{"compound": "gallium monoarsenide", "system": "(V_Ga–Si_Ga) defect complex, charge 0, spin 1, about C1 symmetry, nucleus: As with 3 Ga at 2.44 to 2.46 Å, 3.91 Å from the atom with the most spin", "method": "r2SCAN on HSE06 geometries", "remark": "the ground state is unsure; the isotropic part lacks core polarization; in a test radical the isotropic part was over 25% off the all-electron value", "⁷⁵As isotropic hyperfine coupling constant a_iso [MHz]": 162, "⁷⁵As dipolar hyperfine coupling A_dip (A∥ = A_iso + 2A_dip) [MHz]": 71.7}